{"formula": "glassy InGaZnO4", "case": "Zn atom (bonded to 4 O; 3.81 Å from the defect) at an O vacancy holding one H (charge -1; as H on metal; the missing O was bonded to 1 Ga and 2 Zn; nearest metals Ga at 1.8 Å, Zn at 2.1 Å, In at 2.5 Å, Zn at 3.0 Å and Zn at 3.4 Å)", "xc": "r2SCAN", "remark": "not checked against measurements; a learned potential made the glass; metals trap two of the electrons, and in HSE06 such forms are almost never as stable as charge +1; includes a lasting rearrangement of the glass; without the cell's charged background, about 0.2 eV higher per unit of positive charge; with the core hole its sign may differ", "initial-state Zn 1s binding-energy shift (relative to its element's mean in the defect-free film) [eV]": -0.16, "initial-state Zn 1s binding-energy shift (relative to the same atom without the defect) [eV]": -0.69}